crystal  symmetry  system  functional  remark  result
Sc$_{5}$InAl$_{2}$  I4/mcm, No. 140  Ti dopant on a Sc site (6-fold site), 1 out of 20  rev-vdW-DF2  -  density of states within about 0.4 eV of the Fermi level 1.101 states/eV per atom
Sc$_{4}$Ag$_{2}$ZnAl  R$\bar{3}$m, No. 166  neutral vacancy on the Al sublattice, calculated in a cell of 32 atoms  LDA  -  density of states within about 0.4 eV of the Fermi level 1.055 states/eV per atom
TiNbGa$_{6}$  P4/mmm, No. 123  neutral vacancy on the Nb sublattice, calculated in a cell of 32 atoms  HSE12s  -  density of states within about 0.4 eV of the Fermi level 0.225 states/eV per atom
Cu3AsS4  P-43m  Co substituting for Cu, 1 in 12  LDA  -  density of states within about 0.4 eV of the Fermi level 0.442 states/eV per atom; spin polarisation near the Fermi level -3.10 %; largest spin moment on one atom 0.908 μB
CaLaPdAg  Pm, No. 6  -  r2SCAN  -  density of states within about 0.4 eV of the Fermi level 0.671 states/eV per atom; shear modulus (Hill average) 18.89 GPa; Young's modulus (Hill average) 50.71 GPa; Poisson's ratio (Hill average) 0.342; longitudinal speed of sound in a polycrystal 3.548 km/s; transverse speed of sound in a polycrystal 1.737 km/s
GeSi8C3  Pmm2  neutral C vacancy (next to 2 C), 48-atom cell  HSE06  -  density of states within about 0.4 eV of the Fermi level 0.201 states/eV per atom
NbMo$_{11}$Al$_{4}$  Amm2, No. 38  -  HSE06  -  density of states within about 0.4 eV of the Fermi level 0.317 states/eV per atom
Pd3Ni5Ge4  Pm  Zn substituting for Pd (site 1 of 3), 1 in 6  PBEsol  -  density of states within about 0.4 eV of the Fermi level 0.472 states/eV per atom
TiAuAl$_{2}$  P4/mmm, No. 123  Zr dopant on a Ti site, Zr doping level: 25%  HSE06  -  density of states within about 0.4 eV of the Fermi level 0.361 states/eV per atom
TiSn$_{3}$S$_{4}$Te$_{4}$  C2/m, No. 12  neutral vacancy on the Te sublattice (next to 2 Sn, 1 Te and 1 Ti), calculated in a cell of 36 atoms  HSE06  -  density of states within about 0.4 eV of the Fermi level 0.212 states/eV per atom
TaFe$_{2}$Ni$_{9}$  P4/mmm, No. 123  neutral Ta-on-Fe antisite defect, calculated in a cell of 48 atoms  r2SCAN  -  density of states within about 0.4 eV of the Fermi level 0.518 states/eV per atom; spin polarisation near the Fermi level -50.56 %; net spin moment of the cell 35.26 μB; largest spin moment on one atom 3.358 μB
platinum sesquisulfide (Pt$_{2}$S$_{3}$)  R$\bar{3}$m, No. 166  neutral vacancy on the S sublattice (site 3 of 3), calculated in a cell of 40 atoms  LDA  doubtful: the average over energy may be far from the value at the Fermi level itself, and can even change the other way  density of states within about 0.4 eV of the Fermi level 0.229 states/eV per atom